DFT-LDA gives Na-doped tetragonal (P42/nmc) Hf0.5Zr0.5O2 with Na on 6.25% of cation sites and compensating vacancies on 4.69% of O sites (fully relaxed, single Hf15Zr15Na2O61 SQS) (remark: not checked against measurements; the tetragonal cell is distorted, and is tetragonal only on average) a minimum pseudocubic lattice parameter of 5.043 angstrom, a bpc (apc ≤ bpc ≤ cpc) of 5.052 angstrom and a max(apc, bpc, cpc) of 5.060 angstrom.